DFT results

crystal & space group & theory & remark & ΔE$_{mix}$ vs. C2/m SrV$_2$O$_6$ and C2/m SrSb$_2$O$_6$ [meV atom⁻¹] \\
\hline
VSrSbO$_6$ & Cm, #8 & MS2 & doubtful: the cell and its end members may not have kept one structure & 23.81 \\